Simulation summary

According to r2SCAN, cobalt impurity at the CSL Σ9 (221)[1-10] symmetric tilt boundary in fcc rhodium (on a Rh site at a distance of 0.6 Å from the grain boundary plane, 1 solute atom per 0.87 nm² of boundary) (remark: this method missed its lab check) has a segregation energy relative to a substitutional site in bulk Rh (negative = favorable segregation) of -0.09 eV.